{"compound": "Ru", "space_group": "P63/mmc", "system": "cleavage through a sheet of Rh on Ru sites in the (0001) plane, 3.95 Rh per nm² or 1 per 4 primitive cells of the plane, neutral cell, cut between atomic planes 2.13 Å apart, with Rh on the relaxed surface after cleaving", "method": "r2SCAN", "work function (of the face with Rh) [eV]": 5.00}
{"compound": "platinum(221)", "space_group": "Fm-3m, No. 225", "system": "unreconstructed (111) vicinal", "method": "r2SCAN+rVV10 on rescaled PBEsol geometries", "remark": "not checked against measurements", "work function [eV]": 5.54, "measured": "Pt (Fm-3m): work function 5.64 eV (polycrystal, photoelectric effect)"}
{"compound": "VAl3", "space_group": "I4/mmm", "system": "(101) surface, D022 structure, 17.0 Å slab, relaxed in the 1×1 cell, cut between atomic planes 0.85 Å apart, with Al outermost on both sides", "method": "r2SCAN", "remark": "r2SCAN probably overstates the clean faces' magnetism", "work function (the lower of its 2 distinct values) [eV]": 3.81, "work function (the higher of its 2 distinct values) [eV]": 4.78}
{"compound": "beryllium oxide(0001)", "space_group": "P63mc, No. 186", "system": "wurtzite (B4), asymmetric 21.9 Å slab, 1×1 cell, relaxed, cut between atomic planes spaced 1.65 Å, Be and O terminations on opposite faces", "method": "r2SCAN", "remark": "may depend on the slab's thickness", "work function (on the side cut with Be outermost) [eV]": 4.30, "work function (on the side cut with O outermost) [eV]": 7.76}
{"compound": "TiN(111), with a full layer of O in the places of the next N, and H on one O in three", "method": "r2SCAN+rVV10", "remark": "an idealized termination", "work function [eV]": 3.55}
{"compound": "nickel", "space_group": "Fm-3m, No. 225", "system": "(11 -1 1) facet, unreconstructed (100) vicinal", "method": "r2SCAN+rVV10 on rescaled PBEsol geometries", "remark": "not checked against measurements", "work function [eV]": 4.92}
{"compound": "CoSi2", "system": "(597) surface, fluorite structure, unreconstructed, terrace ending in a whole Si-Co-Si layer, vicinal to (111), second lowest-energy edge termination in PBEsol at midway chemical potentials, whose least coordinated atom is Si with 5 neighbours, stoichiometric", "method": "r2SCAN+rVV10 on rescaled PBEsol geometries", "remark": "not checked against measurements", "work function [eV]": 5.06}
{"compound": "molybdenum", "space_group": "Im-3m, No. 229", "system": "cleavage fracture on a (100) plane decorated with Pd_Mo substitutional defects, 1 Pd per 4 primitive in-plane unit cells (planar density 2.52 × 10¹⁴ cm⁻²), electrically neutral cell, cleaved between layers initially 1.58 Å apart, Pd on the relaxed fracture surface", "method": "r2SCAN", "remark": "r2SCAN probably overstates the clean faces' magnetism", "work function (of the face with Pd) [eV]": 3.76}